First-principles data

| crystal | symmetry | functional | remark | result |
|---|---|---|---|---|
| Sc10Ge6C | P-31m | r2SCAN | metallic, and in good metals electrons carry most of the heat | Pugh's ratio B/G 1.28; longitudinal sound velocity v$_L$ 6.38 km s⁻¹; shear sound velocity 3.95 km s⁻¹; average sound speed v$_{avg}$ 4.35 km s⁻¹; Debye temp. 485 K; κ$_L$,min 1.1 W/m·K |
| Sr2InSn2 | C2/m | r2SCAN | - | reflectance at 450 nm 57 %; reflectance at 550 nm 52 %; reflectance at 633 nm 49 %; reflectance at 650 nm 50 % |
| alpha-Hg2MoO4 | C2/c | r2SCAN+rVV10 | - | stiffness coefficient c$_{11}$ 98.8 GPa; stiffness coefficient c$_{12}$ 44.1 GPa; stiffness coefficient c$_{13}$ 96.0 GPa; stiffness coefficient c$_{22}$ 65.6 GPa; stiffness coefficient c$_{23}$ 56.4 GPa; stiffness coefficient c$_{33}$ 183 GPa |
| Sc2Cu3Ga | Fmmm | r2SCAN | - | volume-specific absorption cross-section σ$_{abs}$/V of a small sphere in H₂O (400–700 nm) 24 μm²/μm³; volume-specific absorption cross-section σ$_{abs}$/V of a small sphere in H₂O (700–1350 nm) 5.4 μm²/μm³ |
| K3YSc2S6 | C2/m | HSE06 | - | calculated E$_g$ 2.98 eV |
| Ac2MnScO6 | P4/mmm | r2SCAN+U | - | Ac 5f orbital occupancy per atom 0.4; mean energy of the filled actinium 5f states measured from the Fermi level -4.51 eV; O 2p orbital occupancy per atom 4.9; mean energy of the filled oxygen 2p states measured from the Fermi level -4.50 eV |
| Sc2CuAg | P4/mmm | r2SCAN | - | position of the reflectivity dip 510 nm; reflectivity at the dip 29 % |
| L21 Co$_2$HfGa | - | r2SCAN | - | Co 3d orbital occupancy per atom 7.8; mean energy of the filled cobalt 3d states measured from the Fermi level -2.27 eV; Hf 5d orbital occupancy per atom 3.3; mean energy of the filled hafnium 5d states measured from the Fermi level -2.94 eV; Ga 4s orbital occupancy per atom 1.1; mean energy of the filled gallium 4s states measured from the Fermi level -7.70 eV |
| GaGe$_2$Bi | No. 122 | r2SCAN+rVV10 | - | volume-specific absorption cross-section σ$_{abs}$/V of a small sphere in H₂O (400–700 nm) 9.0 μm²/μm³; volume-specific absorption cross-section σ$_{abs}$/V of a small sphere in H₂O (700–1350 nm) 4.4 μm²/μm³ |
| C$_6$H$_6$N$_6$S | No. 14 | r2SCAN+rVV10 shifted to the HSE06 gap | - | refractive index (589 nm, nearly ⊥ ab plane) 1.66; n (E ∥ b, λ = 589 nm) 1.90; RI at 589 nm (vibration direction 5° from a) 1.90 |
| intermetallic Ta$_3$FeRu$_2$ | No. 65 | r2SCAN | - | volume-specific absorption cross-section σ$_{abs}$/V of a small sphere in H₂O (400–700 nm) 9.7 μm²/μm³; volume-specific absorption cross-section σ$_{abs}$/V of a small sphere in H₂O (700–1350 nm) 4.4 μm²/μm³ |
| YCu$_3$O$_4$ (yttrium copper oxide) | No. 223 | r2SCAN+U | - | ε$_2$^inter(0.5 eV) 18; ε$_2$^inter(0.75 eV) 4.1; ε$_2$^inter(1 eV) 2.5; ε$_2$^inter(1.25 eV) 0.70; ε$_2$^inter(1.5 eV) 0.22; ε$_2$^inter(2 eV) 0.06 |
| Cu3Mn4ThO12 | Im-3 | r2SCAN+U | - | Cu spin moment magnitude (with SOC) 0.66 Bohr magnetons; Mn spin moment magnitude (with SOC) 3.11 Bohr magnetons; net spin moment μ$_S$ from a spin-orbit calculation 11.00 μB per formula unit |
| K$_5$AuO$_2$Te | No. 123 | r2SCAN+rVV10 | - | average electron effective mass 0.96 m₀ |
| CsTlNiI$_4$ (cesium thallium nickel iodide) | No. 11 | r2SCAN+U+rVV10 | - | minimum Ni–I interatomic distance 2.57 Å; minimum Tl–I interatomic distance 3.54 Å; minimum Cs–I interatomic distance 3.78 Å |
| Cr$_2$RuSe$_4$ (chromium ruthenium selenide) | No. 2 | r2SCAN | - | average Cr Bader charge 1.11 e; average Ru Bader charge 0.17 e; average Se Bader charge -0.60 e |